Calculated properties

G0W0@ωB97X-D3(BJ)//ωB97X-D3(BJ) run on gaseous Ir(hfac)(cod), name: (1,5-cyclooctadiene)(hexafluoroacetylacetonato)iridium (remark: not checked against measurements) finished: BE of occupied level 25 (levels counted from the highest, degeneracies grouped) = 16.9 eV, BE of occupied level 26 (levels counted from the highest, degeneracies grouped) = 17.0 eV, BE of occupied level 27 (levels counted from the highest, degeneracies grouped) = 17.4 eV, BE of occupied level 28 (levels counted from the highest, degeneracies grouped) = 17.4 eV, BE of occupied level 29 (levels counted from the highest, degeneracies grouped) = 18.4 eV, BE of occupied level 30 (levels counted from the highest, degeneracies grouped) = 18.4 eV
G0W0@ωB97X-D3(BJ)//ωB97X-D3(BJ) run on gaseous MnCp(CO)2(PF3), name: dicarbonyl(cyclopentadienyl)(trifluorophosphine)manganese (remark: not checked against measurements) finished: BE of occupied level 25 (levels counted from the highest, degeneracies grouped) = 34.1 eV, BE of occupied level 26 (levels counted from the highest, degeneracies grouped) = 38.0 eV, BE of occupied level 27 (levels counted from the highest, degeneracies grouped) = 39.4 eV